Computed values

the reaction CH2C(O)CHC(CH2)O* → CH2C(O)CHC(CH)O* + H* on Rh(111) precovered with 6.0 CO per nm², 1.01 nm² cell / rev-vdW-DF2 (remark: this method missed its lab check on clean surfaces' barriers) / transition-state energy relative to the adsorbed reactant: 1.18 eV / Ea of the reverse step, with the products adsorbed apart as the reference: 0.57 eV / ΔΔE_TS (covered − clean, each vs. gas phase): 0.39 eV